Computed values

crystal & symmetry & system & theory & conduction band minimum below the vacuum level [eV] \\
\hline
TiS$_2$I$_2$ & - & substitutional Hf on the Ti site in a sheet, 1 in 8 & HISS & 4.58 \\
trigonal Zn$_2$CaSrSi$_2$ (11$\bar{2}$0) & No. 164 & 4.2 Å film & HSE06 & 2.71 \\
monoclinic BiCuBaSe$_3$ (010) & No. 11 & 10.4 Å film & LDA & 3.59 \\
orthorhombic YbCsI$_3$ (001) & No. 62 & 4.2 Å film & r²SCAN & 2.41 \\
orthorhombic CdCaBaPAs (100) & No. 36 & 4.4 Å film & r²SCAN & 1.56 \\
monoclinic As$_2$Se$_3$ (arsenic selenide) & No. 12 & nanosheet, 1 layer & r²SCAN+D3(BJ) & 4.34 \\
orthorhombic GaIn$_2$As$_3$ (100) & No. 36 & 8.2 Å film & PBEsol & 3.92 \\
orthorhombic Mg$_2$SiO$_4$ (magnesium orthosilicate) & No. 70 & (010) face, 11.6 Å film & optB88-vdW & 3.77 \\
tetragonal Na$_2$CrO$_4$ (disodium chromate) & No. 121 & (100) face, 5.5 Å film & optPBE-vdW & 3.35 \\
trigonal Cu$_2$CaS$_2$ (11$\bar{2}$0) & No. 164 & 3.8 Å film & HSE06 & 2.30 \\
tetragonal TiMgLi$_2$O$_4$ (100) & No. 119 & 6.0 Å film & WC & 3.54 \\
orthorhombic ZnSiO$_3$ (zinc metasilicate) & No. 30 & (010) face, 14.4 Å film & vdW-DF3-opt2 & 4.16 \\
rhombohedral AlB$_3$As$_4$ (11$\bar{2}$0) & No. 160 & 3.5 Å film & SG4 & 3.99 \\
RbK3Na2As2 & P3m1 & (11-20) surface, 8.0 Å film & HSE06 & 2.30 \\
tetragonal InKTe$_2$ (100) & No. 140 & 4.3 Å film & HSE06 & 3.09 \\
LiCl (lithium chloride) & - & (110)-oriented film, about 12 Å thick, with Ag for the outermost Li & PBEsol+D3(BJ) & 4.06 \\